## hexagonal La2O3, aluminum–vacancy complex (AlLa–VO), charge +1, spin 1/2, on the O site with 6 La at a mean 2.73 Å, about Cs symmetry, nucleus: La with 6 O at 2.32 to 2.70 Å, 4.15 Å from the atom with the most spin, mean of 2 alike
PBEsol on HSE06 geometries results
remark: the isotropic part lacks core polarization
isotropic ¹³⁹La hyperfine coupling a: 132 MHz
axial ¹³⁹La hyperfine coupling b (A∥ = a + 2b): 15.8 MHz